A (100) surface slab of BeZn₂Te₃ (roughly 8 Å in thickness, a {110} face of the cubic parent, outermost tellurium substituted with oxygen) was studied in PBEsol+D3, where its computed minimum vertical band gap equals 1.155 eV.

Within GGA-PBEsol, the point defect Zn_Ga in barium gallate [Ama2] (1 out of 12) is found to have a cell spin magnetic moment of 1 Bohr magnetons and a max. atomic spin moment ms of 0.252 Bohr magnetons.

Within GGA-PBEsol, a (010)-oriented surface of Sc₃Ru₂Co [Cmmm] (19.9 Å thick) is found to have a density of states within about 0.2 eV of the Fermi energy of 0.791 states/eV per atom.

Within rev-vdW-DF2, ordered Ga₀.₅Al₀.₂₅In₀.₂₅Te₀.₂₅Se₀.₂₅S₀.₅ [Cm] is found to have a D_calc of 4.399 g/cc, an average nearest-neighbour interatomic distance of 2.494 Å, a length of lattice vector a of 32.99 Å, a b of 3.865 Å, a unit-cell parameter c of 6.665 Å and a lattice angle β of the conventional cell of 101.3 degrees.

SrPdAg₄ [P-6m2] was studied in WC, where its density of states within about 0.4 eV of the Fermi energy equals 0.288 states/eV per atom.

Within HSE, TaPtIn [F-43m] is found to have a B0 of 178 GPa.

Co₃Ga₄ [R-3m] was studied in GGA-PBEsol, where its density of states within about 0.4 eV of the Fermi energy equals 0.719 states/eV per atom.

A (110) surface slab of MgAg₂Cu (thickness ≈ 11 Å, Li substituted for the outermost Ag) was studied in r²SCAN, where its vacuum work function equals 3.65 eV.

The neutral point defect V_Pd (site 2 of 4) in Pd₉AgZn₂ [P4/mmm] (48-site supercell, all Δμ = 0 relative to the elemental phases) was studied in r²SCAN, where its ΔEf equals 1.14 eV.

Within BLYP, a (010)-oriented surface of Sr₃SSe₂ [Immm] (9.2 Å thick) is found to have a valence band maximum below the vacuum level of 4.22 eV.

A (101)-oriented surface of Ti₄FeRh [P4/mmm] (5.7 Å thick) was studied in BEEF-vdW, where its vacuum work function equals 3.38 eV.

Within LC-ωPBE, the neutral point defect V_Co in CdCoC₂O₆ [R-3] (periodic cell with 40 atoms) is found to have a computed occupied-unoccupied gap of 6.107 eV, a cell spin magnetic moment of 7 Bohr magnetons and a max. atomic spin moment ms of 3.256 Bohr magnetons.